Calculated properties

Sc₂InSi₂ (space group P4/mbm, No. 127) by SevenNet-l3i5 (machine-learned potential) -> V/N 19.1 Å3/atom